{"formula": "CaBe2As2", "sg": "P-3m1", "xc": "HSE06", "calculated minimum vertical band gap [eV]": 2.165}
{"formula": "Sr4PbO5", "sg": "I4", "xc": "HSE06", "calculated minimum vertical band gap [eV]": 4.075}